SiH2Br2 on the hydroxylated (0001) face of alpha-phase Al2O3 bearing 15.3 bridging OH nm⁻², coverage 0.73 per nm², intact; rev-vdW-DF2//r²SCAN+rVV10 (remark: not checked against measurements); adsorption energy, defined as E(adsorbate/surface) − E(surface) − E(free adsorbate): -0.62 eV
atomic Cl adsorbed on fluorinated anatase TiO2(101), with 5.2 terminal F and 5.2 bridging F per nm², coverage 0.86 per nm²; r²SCAN+rVV10 (remark: not checked against measurements); adsorption energy, defined as E(adsorbate/surface) − E(surface) − E(free adsorbate): -0.18 eV; adsorption energy E_ads, with ½ E(Cl2) as the adsorbate reference: 1.13 eV